Computed values

At the DFT-r2SCAN level, rhombohedral La4PdAgAu2 (#166) shows a principal EFG component Vzz at the Au site of 1.41 ×10²¹ V/m², a gold electric field gradient (EFG) asymmetry parameter of 0.00, an Au quadrupolar coupling magnitude of 18.7 MHz and an Au NQR frequency ν_NQR (highest line) of 9.33 MHz.
At the DFT-r2SCAN level, tetragonal La2Pd4AuGa3 (#115) shows a principal EFG component Vzz at the Au site of 2.31 ×10²¹ V/m² and a gold electric field gradient (EFG) asymmetry parameter of 0.00.
According to DFT-r2SCAN, monoclinic AuScAs2O7 (#5) has a principal EFG component Vzz at the Au site of -24.7 ×10²¹ V/m², a gold electric field gradient (EFG) asymmetry parameter of 0.17, an Au quadrupolar coupling magnitude of 327 MHz and an Au NQR frequency ν_NQR (highest line) of 164 MHz.
At the DFT-r2SCAN level, monoclinic Pd6PtBi2 (#12) shows a principal EFG component Vzz at the Pt site of -12.0 ×10²¹ V/m² and a platinum electric field gradient (EFG) asymmetry parameter of 0.01.
According to DFT-r2SCAN, Ca2OsO6 (P42/mnm) has a principal EFG component Vzz at the Os site of -5.34 ×10²¹ V/m² and an osmium electric field gradient (EFG) asymmetry parameter of 0.50.
According to DFT-r2SCAN, orthorhombic YAuSnS3 (#62) has a principal EFG component Vzz at the Au site of -48.7 ×10²¹ V/m², a gold electric field gradient (EFG) asymmetry parameter of 0.01, an Au quadrupolar coupling magnitude of 644 MHz and an Au NQR frequency ν_NQR (highest line) of 322 MHz.
At the r²SCAN+rVV10 level, monoclinic AuGeSb (#5) shows a principal EFG component Vzz at the Au site of 39.4 ×10²¹ V/m², a gold electric field gradient (EFG) asymmetry parameter of 0.08, an Au quadrupolar coupling magnitude of 521 MHz and an Au NQR frequency ν_NQR (highest line) of 261 MHz.
At the r²SCAN+rVV10 level, triclinic HgC3NH4Br2 (#2) shows a principal EFG component Vzz at the Hg site of -39.7 ×10²¹ V/m² and a mercury electric field gradient (EFG) asymmetry parameter of 0.29.
At the DFT-r2SCAN level, monoclinic RbAu2Tl2 (#12) shows a principal EFG component Vzz at the Au site of 21.1 ×10²¹ V/m² and a gold electric field gradient (EFG) asymmetry parameter of 0.19.
At the DFT-r2SCAN level, orthorhombic YIr2B2 (#70) shows a principal EFG component Vzz at the Ir site of 24.4 ×10²¹ V/m², an iridium electric field gradient (EFG) asymmetry parameter of 0.01, an Ir quadrupolar coupling magnitude of 482 MHz and an Ir NQR frequency ν_NQR (highest line) of 241 MHz.
At the DFT-r2SCAN level, tetragonal BaNiPtIn2 (#129) shows a principal EFG component Vzz at the Pt site of -9.93 ×10²¹ V/m² and a platinum electric field gradient (EFG) asymmetry parameter of 0.00.
At the DFT-r2SCAN level, orthorhombic RhIrPd (#59) shows a principal EFG component Vzz at the Ir site of -1.63 ×10²¹ V/m², an iridium electric field gradient (EFG) asymmetry parameter of 0.00, an Ir quadrupolar coupling magnitude of 32.1 MHz and an Ir NQR frequency ν_NQR (highest line) of 16.0 MHz.
According to DFT-r2SCAN, orthorhombic Co2PdPt (#65) has a principal EFG component Vzz at the Pt site of -7.29 ×10²¹ V/m² and a platinum electric field gradient (EFG) asymmetry parameter of 0.87.
According to DFT-r2SCAN, Na6BaHg2 (P4/mmm) has a principal EFG component Vzz at the Hg site of -10.7 ×10²¹ V/m² and a mercury electric field gradient (EFG) asymmetry parameter of 0.00.
At the DFT-r2SCAN level, orthorhombic Sr2IrSi3 (#69) shows a principal EFG component Vzz at the Ir site of 32.4 ×10²¹ V/m², an iridium electric field gradient (EFG) asymmetry parameter of 0.02, an Ir quadrupolar coupling magnitude of 640 MHz and an Ir NQR frequency ν_NQR (highest line) of 320 MHz.
According to DFT-r2SCAN, tetragonal La2Ir4AuSb3 (#115) has a principal EFG component Vzz at the Au site of 2.34 ×10²¹ V/m² and a gold electric field gradient (EFG) asymmetry parameter of 0.00.
At the DFT-r2SCAN level, tetragonal ZrCo2Pt (#123) shows a principal EFG component Vzz at the Pt site of -13.6 ×10²¹ V/m² and a platinum electric field gradient (EFG) asymmetry parameter of 0.00.
At the DFT-r2SCAN level, Ca2Pd3AuSn4 (P-4m2) shows a principal EFG component Vzz at the Au site of 3.28 ×10²¹ V/m² and a gold electric field gradient (EFG) asymmetry parameter of 0.00.
According to r²SCAN+U, rhombohedral AuCrO2 (#166) has a principal EFG component Vzz at the Au site of -19.3 ×10²¹ V/m², a gold electric field gradient (EFG) asymmetry parameter of 0.00, an Au quadrupolar coupling magnitude of 255 MHz and an Au NQR frequency ν_NQR (highest line) of 128 MHz.
According to DFT-r2SCAN, rhombohedral La2AgIrO6 (#148) has a principal EFG component Vzz at the Ir site of -29.4 ×10²¹ V/m², an iridium electric field gradient (EFG) asymmetry parameter of 0.08, an Ir quadrupolar coupling magnitude of 579 MHz and an Ir NQR frequency ν_NQR (highest line) of 290 MHz.
According to DFT-r2SCAN, orthorhombic Hf4Ni3Ir (#25) has a principal EFG component Vzz at the Ir site of 26.2 ×10²¹ V/m², an iridium electric field gradient (EFG) asymmetry parameter of 0.30, an Ir quadrupolar coupling magnitude of 517 MHz and an Ir NQR frequency ν_NQR (highest line) of 262 MHz.
At the DFT-r2SCAN level, ZrAgAu (P21/m) shows a principal EFG component Vzz at the Ag site of -0.45 ×10²¹ V/m² and a silver electric field gradient (EFG) asymmetry parameter of 0.70.
According to DFT-r2SCAN, Dy3Pt2Ga9 (Immm) has a principal EFG component Vzz at the Pt site of -1.12 ×10²¹ V/m² and a platinum electric field gradient (EFG) asymmetry parameter of 0.46.
According to r²SCAN+rVV10, rhombohedral Y2PtTe (#166) has a principal EFG component Vzz at the Pt site of 4.82 ×10²¹ V/m² and a platinum electric field gradient (EFG) asymmetry parameter of 0.00.
According to DFT-r2SCAN, hexagonal TaPtSi (#189) has a principal EFG component Vzz at the Pt site of 11.4 ×10²¹ V/m² and a platinum electric field gradient (EFG) asymmetry parameter of 0.42.
According to DFT-r2SCAN, monoclinic Ni5Rh2Pt2 (#12) has a principal EFG component Vzz at the Pt site of -1.89 ×10²¹ V/m² and a platinum electric field gradient (EFG) asymmetry parameter of 0.88.
According to r²SCAN+rVV10, InIr4Te8 (F-43m) has a principal EFG component Vzz at the Ir site of -10.2 ×10²¹ V/m², an iridium electric field gradient (EFG) asymmetry parameter of 0.00, an Ir quadrupolar coupling magnitude of 201 MHz and an Ir NQR frequency ν_NQR (highest line) of 101 MHz.
According to r²SCAN+rVV10, cubic Hg3BeTe4 (#215) has a principal EFG component Vzz at the Hg site of 11.5 ×10²¹ V/m², a mercury electric field gradient (EFG) asymmetry parameter of 0.00, a Hg quadrupolar coupling magnitude of 108 MHz and a Hg NQR frequency ν_NQR (highest line) of 54.0 MHz.
According to DFT-r2SCAN, tetragonal AuSc5Se4 (#87) has a principal EFG component Vzz at the Au site of -14.0 ×10²¹ V/m², a gold electric field gradient (EFG) asymmetry parameter of 0.00, an Au quadrupolar coupling magnitude of 185 MHz and an Au NQR frequency ν_NQR (highest line) of 92.4 MHz.
At the DFT-r2SCAN level, rhombohedral Mg4AuGa (#166) shows a principal EFG component Vzz at the Au site of -0.26 ×10²¹ V/m², a gold electric field gradient (EFG) asymmetry parameter of 0.00, an Au quadrupolar coupling magnitude of 3.40 MHz and an Au NQR frequency ν_NQR (highest line) of 1.70 MHz.
According to DFT-r2SCAN, orthorhombic SrLaAu2Ge2 (#44) has a principal EFG component Vzz at the Au site of 41.9 ×10²¹ V/m², a gold electric field gradient (EFG) asymmetry parameter of 0.02, an Au quadrupolar coupling magnitude of 554 MHz and an Au NQR frequency ν_NQR (highest line) of 277 MHz.
At the DFT-r2SCAN level, hexagonal MoNi3Pt3 (#176) shows a principal EFG component Vzz at the Pt site of 11.8 ×10²¹ V/m² and a platinum electric field gradient (EFG) asymmetry parameter of 0.07.